DFT results

Calculations on N on O's site in amorphous In-Ga-Zn oxide (In:Ga:Zn = 4:1:1) (at an O site originally bonded to Ga at 2.00 Å, Zn at 2.07 Å, In at 2.27 Å, In at 2.30 Å) with HISS (remark: a learned potential made the glass; not checked against measurements, and a related check on crystals missed; a single hole may be bound too weakly; one site in one model; includes a lasting rearrangement of the glass) yield a (+1/0) charge transition level below the CBM of 0.32 eV, a (0/−1) charge transition level below the CBM of 0.84 eV, a (+1/0) charge transition level above the VBM of 2.94 eV and a (0/−1) charge transition level above the VBM of 2.42 eV.

With LAK on r²SCAN geometries, we obtain for an H atom (neighbours Ga at 1.58 Å (which has 3 O), In at 2.21 Å (4 O); nearest O at 2.72 and 2.76 Å) at an O vacancy holding one H (charge -1; as H on metal; the missing O was bonded to 2 In and 1 Ga; nearest metals Ga at 1.6 Å, In at 2.3 Å, Ga at 3.3 Å, In at 3.6 Å and In at 3.7 Å) in reduced-density amorphous InGaZnO4 (ρ = 4.75 g cm⁻³) (remark: such values missed their lab check, which had only other elements; a learned potential made the glass; metals trap two of the electrons, and in HSE06 such forms are almost never as stable as charge +1) a nuclear quadrupole coupling constant C_Q of ²H of 0.088 MHz and an EFG asymmetry parameter η of 0.07.

Calculations on gaseous RhI (name: rhodium monoiodide) with ωB97M-V//ωB97X-D3(BJ) yield a Rh 4d contribution to the orbital occupied by the extra electron at the optimized anion geometry of 62 %, a Rh 5s contribution to the orbital occupied by the extra electron at the optimized anion geometry of 32 %, an I 5p contribution to the orbital occupied by the extra electron at the optimized anion geometry of 4 % and an excess-electron orbital RMS radius (optimised anion) of 1.6 Å.

Calculations on a 4-atom Pd cluster on monolayer h-BN (lowest form found, unreacted with the surface) with r²SCAN+rVV10 (remark: this method missed its lab check; this method wrongly makes the bulk metal magnetic) yield an E/atom above the bulk metal of 2.10 eV.

With r²SCAN+rVV10, we obtain for a C atom (bonded to 3 H and N) of intact adsorbed MeNH2 on clean RuAl(110) (coverage 1.00 per nm²) a d(C–H) of 1.09 Å, a d(C–N) of 1.48 Å and a height above the topmost non-hydrogen atom of the adsorbate-free surface of 3.2 Å.

With rev-vdW-DF2, we obtain for the reaction SiClCH3* → SiCH3* + Cl* on Si-terminated TiSi(210) (axes b < c < a) (remark: not checked against measurements) an energy of reaction with all species adsorbed separately of 0.16 eV.

Calculations on a surface Si atom (bonded to Si and 4 Ti, and to O and Mo of the adsorbate; 0.1 Å below the adsorbate-free surface's top heavy atom) beside intact adsorbed MoO2Cl2 on bare C54-TiSi2(001) (coverage 0.64 per nm²) with r²SCAN ΔSCF on r²SCAN+rVV10 geometries (remark: its lab check passed, but had no case like this; the thin slab distorts; the surface is metastable, as it has a lower form; partly dissociated, with a bond stretched by over 18%; at best metastable, as a reacted form is lower) yield an E_B(Si 2p3/2) (E_F = 0, calibrated to one experimental line) of 99.55 eV, a Si 2p3/2 core-level shift with respect to the substrate line of 0.57 eV, a Si 2p3/2 initial-state shift vs. the substrate line of 0.35 eV and a Si 2p3/2 XPS shift due to final-state effects, measured from the substrate's own peak of 0.22 eV.

Calculations on wz-ZnO with Mg on 50% of all cation sites, added plane by plane to adjacent (0001) layers (stress-free, Zn24Mg24O48 cell) with DFT-HSE06 (remark: not checked against measurements) yield a static k value perpendicular to the c-axis at fixed strain of 6.71 and an ε_33^S (static) of 7.52.

Calculations on wurtzite GaN with Be on 8.33% of the cation sites and Ti on 8.33% of the cation sites (stress-free, one quasi-random Ga40Be4Ti4N48 cell) with DFT-PBEsol (remark: not checked against measurements) yield an electromechanical coupling factor kt² of 1.4 %.

With DFT (LDA), we obtain for the polar Pca2₁ phase of HfO2 with 6.25 cat.% Ca and compensating vacancies on 3.12% of O sites (stress-free, one quasi-random Hf30Ca2O62 cell) (remark: not checked against measurements) an average ion-clamped dielectric constant ε_∞ of 5.02.

With PBEsol + non-self-consistent spin-orbit coupling on rescaled r²SCAN geometries, we obtain for an isolated 1.12 nm thick (10-10) slab of MoP (P-6m2) (8 atomic layers, unlike faces with the top one P-terminated) a g(E_F), electronic density of states per atom at the Fermi level of 0.694 states/(eV atom).

With PBE0-D3(BJ), we obtain for the gas-phase reaction Al(OiPr)3 + H2S → Al(OiPr)2(SH) + iPrOH a size of the imaginary frequency along the reaction coordinate at the transition state of 668 1/cm, a S-H distance of the breaking bond at the TS of 1.510 Å, an Al-O distance of the breaking bond at the TS of 1.783 Å, a transition-state O-H bond length (bond being formed) of 1.411 Å and a transition-state Al-S bond length (bond being formed) of 2.449 Å.